First-principles data

N12 run on Sr6AsP3 in Cm, #8 (remark: doubtful: it includes the strain energy of another functional's geometry) finished: mixing enthalpy with respect to P-3m1 Sr3P2 and P-3m1 Sr3As2 = 3.180 meV/atom
vdW-DF2 run on Sr3AsP in P3m1, #156 (remark: doubtful: it includes the strain energy of another functional's geometry) finished: mixing enthalpy with respect to P-3m1 Sr3P2 and P-3m1 Sr3As2 = 1.842 meV/atom